TiV4Mo3 (P4/mmm)
functional: r2SCAN
lattice constant a: 4.331 Å
c: 6.160 Å
calculated density: 7.754 g/cm^3
mean NN distance: 2.645 Å